Computed values

Task: estimate the DFT (r2SCAN) result for interstitial O at the asymmetric 61.9° grain boundary (1 -5 5)/(-7 -1 1) (Σ17) in bcc Mo (site ranked 2 of 60 from the most stable by a learned potential, 0.71 solute atoms per nm²) (remark: not checked against measurements).
Answer: ΔE_seg (reference: solute at its most stable site in bulk Mo, negative = favourable) -2.47 eV